Compound	Space group	Theory	Result
Rb2PuO2Br4	C2/m	r²SCAN+U	number of electrons in occupied 4p states per Rb atom 6.0; Rb 4p-band center vs. VBM (occupied states) -9.11 eV; number of electrons in occupied 6d states per Pu atom 1.7; Pu 6d-band center vs. VBM (occupied states) -3.09 eV; number of electrons in occupied 5f states per Pu atom 4.9; Pu 5f-band center vs. VBM (occupied states) -2.30 eV
Rb2AgSnBr5	Cmc2_1	r²SCAN+rVV10	number of electrons in occupied 4p states per Rb atom 6.0; Rb 4p-band center vs. VBM (occupied states) -9.86 eV; number of electrons in occupied 4d states per Ag atom 9.9; Ag 4d-band center vs. VBM (occupied states) -2.17 eV; number of electrons in occupied 5s states per Sn atom 2.0; Sn 5s-band center vs. VBM (occupied states) -5.03 eV
C8H10F3N3O4	P1	r²SCAN+rVV10	number of electrons in occupied 2p states per N atom 3.7; N 2p-band center vs. VBM (occupied states) -6.60 eV; number of electrons in occupied 2p states per F atom 5.1; F 2p-band center vs. VBM (occupied states) -5.98 eV
NiAs-type AlAs	P63/mmc	r2SCAN meta-GGA	number of electrons in occupied 3p states per Al atom 1.8; number of electrons in occupied 4s states per As atom 1.5; occupied As 4s band center relative to the Fermi level -10.71 eV; number of electrons in occupied 4p states per As atom 3.8; occupied As 4p band center relative to the Fermi level -3.11 eV
Heusler Rh2MnGe	Fm-3m	r2SCAN meta-GGA	number of electrons in occupied 4d states per Rh atom 8.4; occupied Rh 4d band center relative to the Fermi level -3.31 eV; number of electrons in occupied 3d states per Mn atom 5.6; occupied Mn 3d band center relative to the Fermi level -3.12 eV; number of electrons in occupied 4s states per Ge atom 1.4; occupied Ge 4s band center relative to the Fermi level -10.26 eV
Ba2In2Ge	C2/m	r2SCAN meta-GGA	number of electrons in occupied 4s states per Ge atom 1.4; occupied Ge 4s band center relative to the Fermi level -8.42 eV; number of electrons in occupied 4p states per Ge atom 3.4; occupied Ge 4p band center relative to the Fermi level -2.26 eV
Mg3Au4Ga4	Immm	r2SCAN meta-GGA	number of electrons in occupied 5d states per Au atom 9.6; occupied Au 5d band center relative to the Fermi level -5.46 eV; number of electrons in occupied 4s states per Ga atom 1.4; occupied Ga 4s band center relative to the Fermi level -6.44 eV; number of electrons in occupied 4p states per Ga atom 2.5; occupied Ga 4p band center relative to the Fermi level -3.80 eV
La4Co2In5	P2/m	r2SCAN meta-GGA	number of electrons in occupied 5s states per In atom 1.2; occupied In 5s band center relative to the Fermi level -5.29 eV; number of electrons in occupied 5p states per In atom 2.0; occupied In 5p band center relative to the Fermi level -1.96 eV